Compound; Case; Theory; Remark; Result
reaction SiH3OC(CH3)(CHC(CH3)(O))* → acac* + SiH3* on Sc/Si-terminated ScSi(010) (axes c < a < b); acac: acetylacetonate; harmonic transition-state theory on rev-vdW-DF2; "this method missed its lab check on barriers; the program warned about an electronic state; a lower, chelated state may have been missed; it probably has a faster way to split"; "log₁₀ of the forward rate constant k_f (s⁻¹) at 200 °C 11.3; log₁₀ of the forward rate constant k_f (s⁻¹) at 300 °C 11.6; log₁₀ of the forward rate constant k_f (s⁻¹) at 400 °C 11.9"
SiF2(a) → SiF(a) + F(a) step on the C49-TiSi2(021) slab terminated by Si (bulk cell with a < c < b); -; RPBE//rev-vdW-DF2; not checked against measurements; surface reaction energy ΔE, each adsorbate in its own cell 0.01 eV
melt-quenched amorphous InGaZnO4 (quench rate 270 K/ps); "In atom (bonded to 5 O; to 4 O without the defect; 2.63 Å from the defect) at interstitial H (charge -1; as a hydroxyl; nearest metals Zn at 2.2 Å, Zn at 2.3 Å, In at 2.5 Å, In at 2.6 Å and In at 2.7 Å)"; HSE06 on r²SCAN geometries; "such values missed their lab check, which had only other elements; a learned potential made the glass; metals trap two of the electrons, and in HSE06 such forms are almost never as stable as charge +1; includes a lasting rearrangement of the glass"; ¹¹⁵In quadrupolar coupling constant C_Q 284 MHz
SiO2 (amorphous, OH surface density 4.1/nm²); "etch step (*O)2SiF2 + FNO(g) → (*O)SiF3 + *ONO (FNO breaking the Si-O back bond; once the site has reacted with 1 HF), at the Si that starts bonded to F at 1.57, F at 1.58, O at 1.60 and O at 1.61 Å, whose 1.61 Å bond breaks, 1.45 nm² cell"; HSE06-D3(BJ)//r²SCAN+rVV10 with a ωB97M-V cluster correction; "not checked against measurements; one patch of a glass that a learned potential made; one site of one small amorphous model; the surface is metastable, as it has a lower form"; "energy change on adsorption of the intact reactant (negative if bound) -0.43 eV; ΔE (separated reactants → product) -0.36 eV"
clean Ru(0001) surface; "reaction [C5H9O2]* + HfCl4 → Cl* + [C5H9O2]HfCl3* at a full inhibitor layer of pivalic acid (bound by tBuCOOH → C5H9O2* + ½ H2; 3.8 per nm²), 1.57 nm² cell"; r²SCAN+rVV10; -; "d_TS(Hf–O), reacting atoms 1.98 Å; d_TS(Hf–Cl), reacting atoms 3.00 Å; d_TS(Cl–Ru), reacting atoms 2.71 Å"
adsorbed NiI2 on Ni/Si-terminated NiSi(111); -; rev-vdW-DF2; some starts fell apart, so it may be short-lived; "shortest Ni-Si distance (adsorbate Ni, surface Si) 2.22 Å; shortest I-Si distance (adsorbate I, surface Si) 2.68 Å; length of the longest Ni-I bond within the adsorbed species 2.79 Å"
the reaction CHNC(CH3)NC* → CH3C(N)NC* + CH* on Ir(111); -; RPBE//rev-vdW-DF2; -; intrinsic activation energy of the surface step, from the adsorbed reactant 1.45 eV
cubic indium(III) oxide; calcium-on-indium substitution, charge +1, spin 1, on the In site with 6 O at a mean 2.18 Å, about Ci symmetry, nucleus: In with 6 O at 2.11 to 2.24 Å, 2.23 Å from the atom with the most spin, mean of 2 alike; HSE; "a lower, rearranged state exists; the isotropic part lacks core polarization"; "indium-115 isotropic HFC constant -34.7 MHz; b(¹¹⁵In) (A∥ = a + 2b) -1.35 MHz"